Calculations on TiNF in P4/nmm with DFT (r2SCAN) yield a formation energy of -2.5 eV/atom.
Calculations on HfMoI₇ in C2/m, #12 with r2SCAN+rVV10 yield a formation energy of -0.7 eV/atom.
Calculations on Mn₃Ni₄As₃ in I4̄m2, #119 with DFT (r2SCAN) yield a formation energy of -0.3 eV/atom.
With DFT-PBE, we obtain for CsGaTe₂ in C2/c, #15 a formation energy of -0.7 eV/atom.
With r2SCAN+rVV10, we obtain for La₃CO₂I₃ in P1̄, #2 a formation energy of -2.4 eV/atom.
With r2SCAN+U, we obtain for Li₅Mn₃O₈ in C2/m, #12 a formation energy of -2.1 eV/atom.
With r2SCAN+rVV10, we obtain for LiAu₃S₂ in R3̄m, #166 a formation energy of -0.3 eV/atom.
Calculations on NaAl₂F₇ in Imma, #74 with DFT (r2SCAN) yield a formation energy of -3.7 eV/atom.
Calculations on Ca₂Ir₂AsP in P2₁, #4 with DFT (r2SCAN) yield a formation energy of -1.0 eV/atom.
Calculations on Y₄CoC₂O in P6₃/mmc, #194 (non-spin-polarized) with DFT (r2SCAN) yield a formation energy of -0.9 eV/atom.
Calculations on Tl₂InGaTe₄ in I4̄2m, #121 with hybrid DFT (HSE06) yield a formation energy of -0.5 eV/atom.
Calculations on Li3Ni2RuO6 in C2 with r2SCAN+U yield a formation energy of -1.6 eV/atom.
With DFT (r2SCAN), we obtain for TlBiF6 in Pmn21 a formation energy of -2.3 eV/atom.
Calculations on Mn2O3 in R-3 with r2SCAN+U yield a formation energy of -2.0 eV/atom. Experimentally, Mn2O3 (phase not stated) has a formation enthalpy of -959.8 kJ/mol (298 K).
Calculations on ZrTa4C5 in R-3m with DFT (r2SCAN) yield a formation energy of -0.8 eV/atom.
Calculations on AsCl₅ in Cmm2, #35 with r2SCAN+D4 yield a formation energy of -0.6 eV/atom.
Calculations on Na₂BeSnS₄ in I4̄, #82 with DFT (r2SCAN) yield a formation energy of -1.0 eV/atom.
With r2SCAN+rVV10, we obtain for BeSbF₅ in P1, #1 a formation energy of -2.9 eV/atom.
Calculations on Ti₆IrSb in Pm3̄, #200 with DFT-PBE yield a formation energy of -0.5 eV/atom.
With DFT (r2SCAN), we obtain for IrOsO₄ in Pmmm, #47 a formation energy of -1.0 eV/atom.
With DFT (r2SCAN), we obtain for LiGaSi₂O₆ in C2, #5 a formation energy of -2.7 eV/atom.
Calculations on Th6PbSnC2 in Fm-3m with DFT (r2SCAN) yield a formation energy of -0.4 eV/atom.
With r2SCAN+U, we obtain for Cs₂Li₃Mn₃O₈ in F222, #22 a formation energy of -1.7 eV/atom.
With DFT (r2SCAN), we obtain for α-Ti₃SiC₂ a formation energy of -0.9 eV/atom.